{"formula": "AlGaBAs3", "sg": "Imm2, no. 44", "xc": "PBEsol", "lowest optical phonon frequency at Γ (imaginary shown as negative) [cm^-1]": 74.30}
{"formula": "SnGe3", "sg": "R3m, no. 160", "xc": "PBEsol", "DOS within ~0.2 eV of E_F [states/eV per atom]": 0.068}
{"formula": "In2Y2S", "sg": "R-3m, no. 166", "xc": "PBEsol", "lowest optical phonon frequency at Γ (imaginary shown as negative) [cm^-1]": 45.15}
{"formula": "Au2Pd2Sr2SiGe3", "sg": "C2, no. 5", "xc": "PBEsol", "formation energy [eV per atom]": -0.6}
{"formula": "Rh2LaSi2N", "sg": "I4/mmm, no. 139", "case": "(100) in-plane biaxial strain of +1.5%", "xc": "r²SCAN", "DOS within ~0.2 eV of E_F [states/eV per atom]": 0.347, "strain energy [meV/atom]": 6.160, "mean in-plane normal stress in the tension-positive convention [GPa]": 4.112}
{"formula": "3C-aluminum nitride", "case": "under +1.2% shear between [001] and [110]", "xc": "AM05", "strain energy [meV/atom]": 0.847, "stress in shear [GPa]": 2.163}
{"formula": "Be2Zn4Se2Te3S", "sg": "Cm", "xc": "PBEsol", "bulk modulus K [GPa]": 62}
{"formula": "MoNb4", "sg": "I4/m, no. 87", "xc": "PBEsol", "elastic constant C33 [GPa]": 297.9, "elastic constant C44 [GPa]": 26.44, "directionally averaged bare plasma frequency [eV]": 7.720, "ħω_p,ab [eV]": 7.414, "bare c-axis plasma frequency ω_p,c [eV]": 8.297, "ρ × λ (directional average) [10⁻¹⁶ Ω m²]": 5.230}